DFT results

Calculations on layered hexagonal (held flat) AlN with Mg on 25% of the cation sites and Zr on 25% of the cation sites, with the dopants filling whole columns along c (stress-free, Al24Mg12Zr12N48 cell) with r2SCAN (remark: not checked against measurements) yield a lattice parameter a of 3.463 angstrom and a cell length c of 4.450 angstrom.

Calculations on layered hexagonal AlN alloyed with Zn and Hf (16.7% and 16.7% of the cation sublattice, respectively), flat layers imposed (clamped to the wurtzite phase's (0001) plane at -2% biaxial strain, one quasi-random Al32Zn8Hf8N48 cell) with LDA (remark: not checked against measurements) yield a lattice parameter a of 3.129 angstrom and a cell length c of 4.695 angstrom.

Calculations on cation–anion codoped Pca2₁ ZrO2 (Al on 3.12% of cation sites, H on 1.56% of anion sites) (stress-free, one quasi-random Zr31AlO63H cell) with PBEsol (remark: not checked against measurements) yield a lattice parameter a of 5.254 angstrom, a unit-cell edge b of 5.038 angstrom and a cell length c of 5.053 angstrom.

With r2SCAN, we obtain for layered hexagonal AlN alloyed with Ca and Zr (8.33% and 8.33% of the cation sublattice, respectively), flat layers imposed (clamped to the wurtzite phase's (0001) plane at 0% biaxial strain, one quasi-random Al40Ca4Zr4N48 cell) (remark: not checked against measurements) a lattice parameter a of 3.211 angstrom and a cell length c of 4.580 angstrom.

Calculations on the 180° polarization domain wall on (11-20) in wurtzite-structure Zn0.750Be0.250O (the armchair inversion boundary, one random arrangement of 240 sites) with r2SCAN+rVV10 yield an a (single domain) of 3.085 angstrom and a monodomain lattice parameter c of 5.000 angstrom.

With PBEsol, we obtain for perovskite SrTiO3 with 4 Ca for Sr and 4 Zr for Ti in 8 formula units (one quasi-random cell, stress-free, space group P1, pseudocubic axes a ≤ b ≤ c) (remark: not checked against measurements) a lattice parameter a of 3.938 angstrom, a cell parameter along the b axis of 3.959 angstrom, a unit-cell dimension c of 3.964 angstrom and a cell volume per formula unit of 61.80 Å3.

Calculations on rock salt AlN with Ga on 8.33% of the cation sites and Y on 8.33% of the cation sites (stress-free, one quasi-random Al40Ga4Y4N48 cell) with r2SCAN+rVV10 (remark: not checked against measurements) yield a lattice parameter a of 4.147 angstrom.

With PBEsol, we obtain for layered hexagonal AlN alloyed with Ga and La (12.5% and 12.5% of the cation sublattice, respectively), flat layers imposed (stress-free, one quasi-random Al36Ga6La6N48 cell) (remark: not checked against measurements) a lattice parameter a of 3.416 angstrom and a cell length c of 4.458 angstrom.

With PBEsol, we obtain for 16-formula-unit rock-salt MgO supercell with 2 Zr_Mg and 4 Li_Mg (lowest arrangement found, stress-free, space group C2/m, pseudocubic axes a ≤ b ≤ c) (remark: not checked against measurements) a lattice parameter a of 4.254 angstrom, a cell parameter along the b axis of 4.257 angstrom, a unit-cell dimension c of 4.257 angstrom, a cell volume per formula unit of 19.28 Å3 and a max. cell-angle deviation from 90° of 0.2 deg.

Calculations on wurtzite GaN with Cr on 8.33% of the cation sites (stress-free, one quasi-random Ga44Cr4N48 cell) with PBEsol (remark: not checked against measurements) yield a lattice parameter a of 3.185 angstrom and a cell length c of 5.187 angstrom.

Calculations on perovskite CaTiO3 with 1 In and 1 Ta both substituting for Ti per 8 formula units (lowest arrangement found, stress-free, space group P1, pseudocubic axes a ≤ b ≤ c) with PBEsol (remark: not checked against measurements) yield a lattice parameter a of 3.831 angstrom, a cell parameter along the b axis of 3.852 angstrom, a unit-cell dimension c of 3.864 angstrom, a cell volume per formula unit of 57.01 Å3, an average bond angle at the anions bridging octahedra of 151.2 deg and a max. cell-angle deviation from 90° of 1.4 deg.

Calculations on wurtzite ZnO with Sc on 8.33% of the cation sites and compensating vacancies on 4.17% of the cation sites (stress-free, one quasi-random Zn42Sc4O48 cell) with HSE06 yield a lattice parameter a of 3.283 angstrom and a cell length c of 5.184 angstrom.

Calculations on Li/Hf co-doped rocksalt GaN with 12.5% Li and 25% Hf on the cation sites (stress-free, one quasi-random Ga30Hf12Li6N48 cell) with LDA (remark: not checked against measurements) yield a lattice parameter a of 4.335 angstrom.

Calculations on rock salt AlN with Li on 12.5% of the cation sites and Si on 25% of the cation sites (stress-free, one quasi-random Al30Si12Li6N48 cell) with PBEsol (remark: not checked against measurements) yield a lattice parameter a of 4.013 angstrom.

With PBEsol, we obtain for layered hexagonal AlN alloyed with B and Gd (8.33% and 8.33% of the cation sublattice, respectively), flat layers imposed (stress-free, one quasi-random Al40B4Gd4N48 cell) (remark: not checked against measurements) a lattice parameter a of 3.324 angstrom and a cell length c of 4.299 angstrom.

With PBEsol, we obtain for cation-codoped polar orthorhombic HfO2 containing Ca (3.12% of cation sites) and W (3.12% of cation sites) (stress-free, one quasi-random Hf30CaWO64 cell) (remark: not checked against measurements) a lattice parameter a of 5.233 angstrom, a unit-cell edge b of 5.022 angstrom and a cell length c of 5.049 angstrom.